DFT results

Crystal, Symmetry, System, Theory, Result
Ga3AlP4, Cm, -2% biaxial strain in the (010) plane, r²SCAN, lattice constant a 12.54 Å; lattice constant b 3.904 Å; lattice constant c 6.548 Å; density 3.789 g/cm³; mean distance to the nearest neighbour 2.330 Å; shortest distance from Ga to its first shell of neighbours 2.329 Å
InAl6Sb7, R3m, -, RPBE, energy of formation -0.19 eV/atom
WTi4C5, R-3m, -1.5% biaxial strain in the (0001) plane, PBEsol, calculated band gap 0.00 eV
ordered Zr0.25Hf0.75S2, -, atomically thin sheet, HSE06, electron affinity 4.94 eV